Calculated properties

Task: estimate the r2SCAN ΔSCF on r2SCAN+rVV10 geometries result for a surface Ti atom (bonded to 5 N, and to N of the adsorbate; 0.1 Å above the adsorbate-free surface's top heavy atom) beside intact adsorbed pyridine on clean TiN(100) slab (areal coverage of 0.86 per square nanometer) (remark: its lab check passed, but had no case like this; its calibration, in a metal, may not carry over).
Answer: Ti 2p3/2 BE (vs. E_F, one-point calibration to experiment) 455.13 eV

Q: What does RPBE ΔSCF on r2SCAN+rVV10 geometries give for a surface Ti atom (bonded to 8 Si, and to O of the adsorbate; level with the adsorbate-free surface's top heavy atom; one of 2 alike) beside intact adsorbed acetylacetone (enol) on pristine (001) facet of C54-type TiSi2 (areal coverage of 0.64 per square nanometer) (remark: its lab check passed, but had no case like this; the thin slab distorts; the surface is metastable, as it has a lower form; its calibration, in a metal, may not carry over)?
A: The Ti 2p3/2 BE (vs. E_F, one-point calibration to experiment) is 454.04 eV.